With HSE06, we obtain for Hf replacing Ti in tetragonal perovskite BaTiO3 (remark: the perfect host is probably unstable at 0 K; this charge state isn't settled) a nearest-neighbour Hf–O distance, charge state +1 of 2.01 Å, a Hf off-site displacement, q = +1 of 0.09 Å, a nearest-neighbour Hf–O distance, charge state 0 of 2.01 Å and a Hf off-site displacement, q = 0 of 0.08 Å.